* cubic Ag₂O (No. 224): PBEsol theoretical band gap 0.00 eV [experimental value: band gap = 1.2 eV (approximate value)]
* Ga4SeS3, sheet, +1.6% uniaxial strain in its plane, at right angles to a shortest lattice vector: HSE06@PBE theoretical band gap 2.96 eV
* Si₂GeO₆ (No. 21), 10 GPa: HSE06@PBE theoretical band gap 6.89 eV
* ordered Al₀.₂₅In₀.₇₅N (No. 215): GW (G0W0@PBE) theoretical band gap 0.94 eV
* YScInN₃ (No. 156): r2SCAN theoretical band gap 1.33 eV
* TiGe₂ (No. 71): RPBE theoretical band gap 0.00 eV [experimental value: TiGe2 (Fddd): band gap = 0 eV (metallic, no gap)]
* rutile GeO2 (P42/mnm), -1% uniaxial strain along [001]: GW (G0W0@PBE) theoretical band gap 3.46 eV [experimental value: unstrained GeO2 (rutile, P42/mnm): band gap = 4.68 eV]
* ordered Cd₀.₂₅Mg₀.₂₅Zn₀.₅Se (No. 111): PBE+D3(BJ) theoretical band gap 1.21 eV
* Te-I, under uniaxial strain of +1.6% in the [112̄0] direction, other dimensions fixed: PBE+D3(BJ) (remark: doubtful: the gap is so narrow that the bands may be crossed or inverted) theoretical band gap 0.03 eV [experimental value: unstrained Te (P3121): band gap = 0.33 eV (0 K, direct)]
* ordered Ta₀.₅Nb₀.₅Ru₃ (No. 123), (001)-plane biaxial strain: +1.6%, cell clamped out of plane: LAK theoretical band gap 0.00 eV
* AuAg₂CuIn₁₂ (No. 25), (100) plane strained biaxially by -1.6%: PBEsol theoretical band gap 0.00 eV
* ordered Hf₀.₅Zr₀.₅Si₀.₅Ge₀.₅O₄ (No. 119), (001)-plane biaxial strain: +3.6%, cell clamped out of plane: r2SCAN theoretical band gap 4.73 eV